Calculated properties

1. Rb$_2$ReI$_6$ (Fm$\bar{3}$m): r2SCAN+rVV10 density 5.20 g/cm³, energy above competing phases -24 meV/atom, cohesive energy 2.87 eV/atom
2. Ti$_4$TaMn$_2$Si (I4/mcm): r2SCAN meta-GGA volume 15.8 Å³ per atom